Simulation summary

gas-phase ligand exchange between WCl6 and AlI3 to form WCl5I and AlClI2 | PBE0-D3(BJ)//ωB97X-D3(BJ) (remark: not checked against measurements) | molar reaction enthalpy ΔrH at T = 298 K: 0.0 kJ mol⁻¹